With r2SCAN+rVV10, we obtain for the reaction MoF6 → MoF5* + F* at a full inhibitor layer of ethanol (bound by EtOH + OH* → C2H5O* + H2O; 3.4 per nm²), less one molecule per cell, on amorphous SiO₂ surface with an OH density of 4.1 nm⁻² (lateral cell area: 1.45 nm²) (remark: one patch of a glass that a learned potential made; the slab has a lower form) a Bader charge on the reacting Si atom in the transition state of 3.36 e, a Bader charge on the reacting O atom in the transition state of -1.14 e, a Bader charge on the reacting Mo atom in the transition state of 3.15 e and a Bader charge on the reacting F atom in the transition state of -0.83 e.

Calculations on the etch step (*N)2(*NH)SiF + H2O(g) → (*N)2SiF(OH)···*NH2 (H2O adding across the Si-N back bond (to *NH); biaxially strained by +2%) on β-phase Si₃N₄ (0001) surface functionalized with NH₂ at 6.0 groups/nm² and NH at 6.0 groups/nm² (periodic slab with a lateral area of 1.56 nm²) with r2SCAN+rVV10 (remark: charges from the smooth valence density) yield a Bader charge on the reacting Si in the TS of 3.14 e, a Bader charge on the reacting N in the TS of -1.92 e, a Bader charge on the reacting O in the TS of -1.41 e and a Bader charge on the reacting H in the TS of 0.58 e.

Calculations on the reaction H(g) + Cl* → HCl(g) (abstraction by a radical) at a surface Si atom at a step's edge on stepped (000-1) surface of 4H-SiC (bilayer step height), all other surface sites capped by H (adjacent Si-H group, surface supercell of 2.62 nm²) with r2SCAN+rVV10 yield a Bader charge on the reacting Si atom in the transition state of 2.55 e, a Bader charge on the reacting Cl atom in the transition state of -0.52 e and a Bader charge on the reacting H atom in the transition state of 0.05 e.